Simulation summary

m-hafnium oxide, Ti_Hf-Y_Hf pair, lowest-energy configuration for each charge state by hybrid DFT (HSE06) (remark: the pair may not be bound; the supercell may bias an open shell's anisotropy; not checked against measurements) -> lowest principal value of the elastic dipole tensor for q = -2, EF = E_VBM (positive = expansive) 4.1 eV, elastic dipole tensor, middle principal component, q = -2, EF at VBM, positive if the defect expands the lattice 4.6 eV, P_max(q = -2, EF = E_VBM), largest eigenvalue of the elastic dipole tensor (positive = expansion) 14.5 eV
wurtzite aluminum nitride, Hf_Al-H_i pair, lowest-energy configuration for each charge state by DD-r²SCAN (remark: not checked against measurements) -> minimum principal component of the elastic dipole tensor for q = 0 (positive = expansive) 13.8 eV, second-largest principal component of the elastic dipole tensor for charge state 0 (positive if the defect expands the lattice) 13.9 eV, largest eigenvalue of the defect force-dipole tensor at charge 0 (positive when the defect expands the lattice) 17.5 eV
HfSiO4 (I41/amd), N on O's site next to Y on Hf's site, in its lowest form at each charge by hybrid DFT (HSE06) (remark: the pair may not be bound; the supercell may bias an open shell's anisotropy; not checked against measurements) -> lowest principal value of the elastic dipole tensor for q = -1, EF = E_VBM (positive = expansive) 14.3 eV, elastic dipole tensor, middle principal component, q = -1, EF at VBM, positive if the defect expands the lattice 16.6 eV, P_max(q = -1, EF = E_VBM), largest eigenvalue of the elastic dipole tensor (positive = expansion) 19.7 eV
HfZrO4 (Pc), Mg on Hf's site next to Y on Zr's site, an ordered alloy, in its lowest form at each charge by DD-r²SCAN (remark: the pair may not be bound; not checked against measurements) -> lowest principal value of the elastic dipole tensor for q = -3, EF = E_VBM (positive = expansive) 6.6 eV, elastic dipole tensor, middle principal component, q = -3, EF at VBM, positive if the defect expands the lattice 17.0 eV, P_max(q = -3, EF = E_VBM), largest eigenvalue of the elastic dipole tensor (positive = expansion) 19.5 eV
hexagonal gallium nitride, F_N-V_Ga pair, lowest-energy configuration for each charge state by hybrid DFT (HSE06) (remark: not checked against measurements) -> lowest principal value of the elastic dipole tensor for q = -1, EF = E_VBM (positive = expansive) 5.5 eV, elastic dipole tensor, middle principal component, q = -1, EF at VBM, positive if the defect expands the lattice 5.8 eV, P_max(q = -1, EF = E_VBM), largest eigenvalue of the elastic dipole tensor (positive = expansion) 6.6 eV
rutile germanium dioxide (P4_2/mnm), Ta_Ge-V_Ge pair, in the most stable geometry along its diffusion pathway by DFT (PBEsol) (remark: not checked against measurements) -> lowest principal value of the elastic dipole tensor for q = -3, EF = E_VBM (positive = expansive) 10.7 eV, elastic dipole tensor, middle principal component, q = -3, EF at VBM, positive if the defect expands the lattice 20.6 eV, P_max(q = -3, EF = E_VBM), largest eigenvalue of the elastic dipole tensor (positive = expansion) 23.2 eV
diamond cubic silicon (Fd-3m), Ga_Si-Fe_i pair, lowest-energy configuration for each charge state by hybrid DFT (HSE06) -> lowest principal value of the elastic dipole tensor for q = +1, EF = E_VBM (positive = expansive) 5.2 eV, elastic dipole tensor, middle principal component, q = +1, EF at VBM, positive if the defect expands the lattice 5.9 eV, P_max(q = +1, EF = E_VBM), largest eigenvalue of the elastic dipole tensor (positive = expansion) 7.4 eV
4H-SiC (P63mc), Ga on Si's site next to interstitial O, in its lowest form at each charge by DFT (r2SCAN) (remark: not checked against measurements) -> minimum principal component of the elastic dipole tensor for q = 0 (positive = expansive) 13.5 eV, second-largest principal component of the elastic dipole tensor for charge state 0 (positive if the defect expands the lattice) 15.4 eV, largest eigenvalue of the defect force-dipole tensor at charge 0 (positive when the defect expands the lattice) 32.7 eV
rhombohedral lanthanum aluminate (R-3c), vanadium dopant on an Al site, lowest-energy configuration for each charge state by hybrid DFT (HSE06) (remark: rough, as the host's stress is far from linear; not checked against measurements) -> lowest principal value of the elastic dipole tensor for q = +2, EF = E_VBM (positive = expansive) 2.7 eV, elastic dipole tensor, middle principal component, q = +2, EF at VBM, positive if the defect expands the lattice 2.7 eV, P_max(q = +2, EF = E_VBM), largest eigenvalue of the elastic dipole tensor (positive = expansion) 3.0 eV
quartz (silica) (P3_221), C_O-Zr_Si pair, lowest-energy configuration for each charge state by DFT (r2SCAN) (remark: depends on the cell's size; not checked against measurements) -> lowest principal value of the elastic dipole tensor for q = +2, EF = E_VBM (positive = expansive) -15.9 eV, elastic dipole tensor, middle principal component, q = +2, EF at VBM, positive if the defect expands the lattice 3.6 eV, P_max(q = +2, EF = E_VBM), largest eigenvalue of the elastic dipole tensor (positive = expansion) 17.7 eV
rock salt zirconium nitride (Fm-3m), point defect Ni_Zr by RPBE (remark: not checked against measurements) -> lowest principal elastic dipole moment (positive sign: defect expands the lattice) -2.1 eV, middle principal value of the elastic dipole tensor Pij (positive = expands the crystal) -2.1 eV, largest principal value of the elastic dipole tensor (positive for lattice expansion) 2.4 eV
α-Al2O3 (R-3c), Ge on Al's site next to Zr on Al's site, in its lowest form at each charge by DFT (r2SCAN) (remark: the supercell may bias an open shell's anisotropy; not checked against measurements) -> lowest principal value of the elastic dipole tensor for q = -1, EF = E_VBM (positive = expansive) 19.4 eV, elastic dipole tensor, middle principal component, q = -1, EF at VBM, positive if the defect expands the lattice 48.8 eV, P_max(q = -1, EF = E_VBM), largest eigenvalue of the elastic dipole tensor (positive = expansion) 48.8 eV